Calculated properties

Task: estimate the r2SCAN result for H_i in rutile stannic oxide (defect charge of +1).
Answer: smallest eigenvalue of the on-site force-constant matrix of H 2.5 eV/Å², intermediate principal value of the onsite force-constant tensor Φii of the hydrogen atom 4.9 eV/Å² and on-site spring constant k_max of hydrogen in the direction of greatest stiffness 39.3 eV/Å²

Q: What does HSE06 give for H_N in zinc-blende boron nitride (defect charge of +2) (remark: from a small supercell, whose images affect the defect strongly; rough, as a distortion around the defect is nearly unstable)?
A: The smallest eigenvalue of the on-site force-constant matrix of H is 4.0 eV/Å², the intermediate principal value of the onsite force-constant tensor Φii of the hydrogen atom is 4.0 eV/Å² and the on-site spring constant k_max of hydrogen in the direction of greatest stiffness is 5.0 eV/Å².

Task: estimate the PBEsol result for H_N in β-silicon nitride (N(2c) site on the C3 axis, defect charge +2) (remark: its small supercell probably lowers the symmetry; rough, as a distortion around the defect is nearly unstable).
Answer: smallest eigenvalue of the on-site force-constant matrix of H 2.5 eV/Å², intermediate principal value of the onsite force-constant tensor Φii of the hydrogen atom 4.0 eV/Å² and on-site spring constant k_max of hydrogen in the direction of greatest stiffness 4.8 eV/Å²

Task: estimate the HSE06 result for H_P in zinc-blende gallium(III) phosphide [F-43m] (neutral, H relaxed off-center, resembling a vacancy-interstitial pair).
Answer: smallest eigenvalue of the on-site force-constant matrix of H 1.8 eV/Å², intermediate principal value of the onsite force-constant tensor Φii of the hydrogen atom 2.2 eV/Å² and on-site spring constant k_max of hydrogen in the direction of greatest stiffness 2.7 eV/Å²